HSE06 predicts that a complex of a substitutional Sn impurity at the Hf site and the O vacancy (Sn_Hf–V_O) in monoclinic HfO2 (space group P21/c) (in its lowest form at each charge) (remark: not checked against measurements) has a lowest eigenvalue of the elastic dipole tensor in charge state 0 (positive for lattice expansion) of -2.4 eV, an intermediate eigenvalue of the elastic dipole tensor in charge state 0 (positive for lattice expansion) of 1.8 eV and a highest principal component of the elastic dipole tensor, P_max (charge state 0, positive for expansion of the host) of 3.2 eV.